reaction NiCpN* → NiN* + (Cp)* on Al-terminated NiAl(100) by r2SCAN+rVV10//rev-vdW-DF2 (remark: this method puts whole depositions too far uphill) → ΔE_rxn (species adsorbed separately) -0.24 eV
step in which adsorbed cyclo[CH(SiI₂)CHCHCHCH] gives up I to the mixed Ni/Si-terminated NiSi(010) surface (axes b < a < c), leaving cyclo[CH(SiI)CHCHCHCH]* by rev-vdW-DF2 (remark: not checked against measurements; a bond is so stretched that an adsorbate may be little more than its pieces) → ΔE_rxn (species adsorbed separately) -0.24 eV